## beta-rhenium dioxide
GGA-PBEsol results
bulk modulus B_0: 303 GPa

## MnSe2Zn (I-42d)
r2SCAN meta-GGA results
maximum atomic magnetic moment μ_max: 4.25 Bohr magnetons
magnetization: 0.00 T
magnetic energy difference ΔE = E_other − E_FM (lowest-energy other order): -81 meV per magnetic atom

## O1-cobalt dioxide (P-3m1)
r2SCAN+U+rVV10 results
crystallographic density D_x: 5.11 g cm⁻³
E_compound − E_competing phases: 201 meV/atom

## Sr2ZrTi(BO3)4 (R-3)
DD-RSH-CAM with spin-orbit coupling results
calculated energy by which the lowest direct gap exceeds the band gap with the DD-RSH-CAM functional: 0.11 eV

## Mn3HF5 (Cmmm)
r2SCAN+U results
bulk modulus B_0: 86 GPa

## B8MnOs3 (P6_3/mmc)
GGA-PBEsol results
phonon-limited resistivity along the most conductive direction at 300 K: 8.22 uOhm cm
ρ_max/ρ_min over crystal directions: 3.70
electron-phonon resistivity at 77 K in the Ziman approximation: 1.53 uOhm cm
temperature coefficient of the phonon-limited resistivity at 300 K: 0.422 % per K
Drude scattering time τ at 300 K: 19.2 fs
PBEsol plasma energy: 3.99 eV

## dinickel boride (Ni2B) (Fddd)
r2SCAN meta-GGA results
E_form: -0.3 eV per atom
measured: Ni2B (tetragonal, I4/mcm): formation enthalpy = -63.8 kJ/mol (298 K)

## zirconium vanadate (ZrV2O7) (C2/c)
r2SCAN meta-GGA results
r2SCAN electronic dielectric constant: 3.33